| crystal | system | theory | remark | result |
|---|---|---|---|---|
| isolated slab with 6 metal-atom layers built from bulk ferroelectric Pca21 ZrO2 in the (001) orientation | polar axis [001], 1 H2O added to each side of the 27 Å² surface cell, positive and negative refer to the as-cut polarization | PBEsol on r2SCAN+rVV10 geometries | the same calculation in r2SCAN+rVV10 missed its lab check; the film left that phase as it relaxed, and what it became depends on the search; rough, as the bare film leaves this phase | adsorption energy per H2O relative to the bare film (negative if favorable) -1.895 eV |
| TiN (100), bare | (tert-butyl)(dimethylamino)dimethylsilane adsorbed, 10 Pa gas pressure, 1.16 nm² cell | transition-state theory on rev-vdW-DF2//r2SCAN+rVV10 | not checked against measurements | log10 of the equilibrium site occupancy (fraction of sites) by the intact molecule at 250 °C, neglecting reactions -8.0 |
| free pair of neutral krypton and platinum atoms | CM-frame energies, classical scattering off the repulsive wall of the lowest electronic state found | scalar-relativistic MP2 | not checked against measurements | momentum-transfer cross section at 100 eV 4.95 Å²; momentum-transfer cross section at 300 eV 3.26 Å²; momentum-transfer cross section at 1000 eV 1.88 Å²; momentum-transfer cross section at 3000 eV 1.03 Å² |
| a-InGaZnO4 (low density, 5.53 g/cc) | In atom (with a share of the trapped electrons; neighbours O at 2.09, 2.15, 2.22 and 2.28 Å; nearest metal In at 2.68 Å; 4.54 Å from the defect) at an O vacancy holding one H (charge -1; as H on metal; the missing O was bonded to 1 In, 1 Ga and 1 Zn; nearest metals Ga at 1.8 Å, Zn at 1.9 Å, In at 2.6 Å, Ga at 2.8 Å and Ga at 3.4 Å) | r2SCAN | not checked against measurements; a learned potential made the glass; metals trap two of the electrons, and in HSE06 such forms are almost never as stable as charge +1; without the cell's charged background, about 0.2 eV higher per unit of positive charge; with the core hole its sign may differ | initial-state In 1s core-level binding energy shift relative to the In average in the defect-free film 0.26 eV; In 1s binding energy shift in the initial-state approximation, relative to the same atom without the defect -0.07 eV |